DFT results

We ran GGA-PBEsol on a neutral vacancy on the copper sublattice (V_Cu) (site 1 of 2) in monoclinic Cu2PdO4 [No. 15] (28-atom supercell) (remark: doubtful: the moment doesn't fit the electron count, so bands are partly filled on this k-mesh) and found that its net spin magnetic moment per cell is 0.862 μB and its highest spin moment of any atom is 0.096 μB.

When a neutral vacancy on the magnesium sublattice (V_Mg) in trigonal HgCdMgSe3 [No. 156] (24-atom supercell) is calculated with revPBE (remark: doubtful: the moment doesn't fit the electron count, so bands are partly filled on this k-mesh), the net spin magnetic moment per cell is 0.792 μB and the highest spin moment of any atom is 0.088 μB.